Computed values

Task: estimate the DFT-LDA result for KNa₂Sc₃Se₆ in Cm.
Answer: mh* (harmonic average over directions) 0.379 m_e and energy of mixing ΔE_mix (reference states: KScSe₂ and NaScSe₂, both in space group R3m) 8.871 meV/atom

Task: estimate the SCAN+rVV10 result for YInSSe in R3m.
Answer: mh* (harmonic average over directions) 0.344 m_e